Computed values

compound, system, theory, remark, shortest bond from adsorbate Cl to surface Ni [Å], longest Cl-Si bond length within the adsorbate [Å], Si-Si bond length within the adsorbate [Å]
Si2Cl6 on Ni/Si-terminated NiSi(111) at an initial Ni adatom coverage of 7.8 × 10¹⁴ cm⁻², surface cell area 1.16 nm², rev-vdW-DF2, an adsorbed state may be short-lived, 2.36, 2.11, 2.39